Simulation summary

[HSE06+D3] Ge2 Se3 (R-3m): energy of formation = -0.2 eV/atom
[DFT (r2SCAN)] Hf2 Mg1 Ni9(100) slab (P4/mmm): surface energy = 2.4 J/m2
[r2SCAN+rVV10] Hg1 Li2 Sn1 Te4 (I-42m): bulk modulus = 29 GPa
[HSE06 with spin-orbit coupling where it matters, over all directions] As1 In1 Te1 Zn1 (R3m), carriers: electrons: mean electron mass = 0.06 m_e